DFT results

Task: estimate the HSE06 on r2SCAN geometries result for an O atom (neighbours Ga at 1.84 Å (which has 4 O), Zn at 2.05 Å (5 O), In at 2.07 Å (3 O); 3.35 Å from the defect) at an O vacancy with one H 2.5 Å away (charge 0; as H on metal; the missing O was bonded to 1 In, 1 Ga and 1 Zn; the metals nearest to the vacant site are In at 2.0 Å, Zn at 2.2 Å, In at 2.6 Å, Ga at 3.1 Å and Zn at 3.1 Å) in low-density non-crystalline InGaZnO4 (mass density 5.24 g/cm³) (remark: not checked against measurements; a learned potential made the glass; this form is never the stable one in HSE06).
Answer: isotropic ¹⁷O hyperfine coupling -36.6 MHz, principal ¹⁷O hyperfine value (smallest in size) -27.5 MHz, principal ¹⁷O hyperfine value (middle in size) -27.8 MHz and principal ¹⁷O hyperfine value (largest in size) -54.4 MHz